V2MoMn in Fm-3m, (110) surface, 10.4 Å film by PET-OMat-S (machine-learned potential) -> surface energy γ 2.80 J/m^2
AlIr2Mo in No. 123 by r2SCAN meta-GGA -> N(E) within ~0.4 eV of EF 0.346 states/eV per atom